Calculated properties

We ran PBEsol on wurtzite BeO with Zn on 16.7% of the cation sites (stress-free, one quasi-random Be40Zn8O48 cell, uniform polarization reversal through the layered hexagonal structure) and found that its spontaneous polarisation along c, taken as half the switched charge is 115.4 μC/cm². When Hf$_{0.5}$Zr$_{0.5}$O$_{2}$ (Pca2₁) ((101) film, +3% biaxial strain, Hf$_{16}$Zr$_{16}$O$_{64}$ SQS cell, homogeneous polarization switching via the tetragonal phase) is calculated with PBEsol (remark: not checked against measurements; the tetragonal structure is distorted), the spontaneous polarisation along c, taken as half the switched charge is 43.7 μC/cm².